formula	symmetry	functional	result
Fe₆AlGaSi₄	I4/mmm	AM05	near-Fermi-level density of states (DOS, window half-width ≈ 0.4 eV) 0.638 states/eV per atom
V₂TiWS₈	Pmm2	HSE06+D3(BJ)	near-Fermi-level density of states (DOS, window half-width ≈ 0.4 eV) 0.142 states/eV per atom; spin polarisation in the vicinity of the Fermi level 26.24 %; largest atomic spin magnetic moment 0.929 Bohr magnetons